Within DFT-r2SCAN, B diffusion along the (21-31) twin boundary in hcp Ru (remark: this method missed its lab check) is found to have an energy change on segregation from the lowest-energy site in bulk Ru (negative if energetically favourable) of -2.27 eV.
Mg diffusion along the coincidence interface between Ru (0001) and the Ti-terminated (111) face of TiN (domain-matched at 16:13 surface unit cells, 13.9° twist, TiN carrying strains of 0.3% and 0.3%) was studied in RPBE (remark: the same calculation in r2SCAN missed its lab check; an idealized interface), where its energy change on segregation from the lowest-energy site in bulk Ru (negative if energetically favourable) equals -0.30 eV.